First-principles data

Calculations on an O atom (bonded to 2 In, 1 Ga and 1 Zn at 1.84 to 2.38 Å) in amorphous InGaZnO4 of low density (5.53 g/cm³) (defect-free, quenched sample 7) with LAK on r²SCAN geometries (remark: such values missed their lab check; a learned potential made the glass) yield a ¹⁷O quadrupole coupling constant (C_Q) of -2.51 MHz.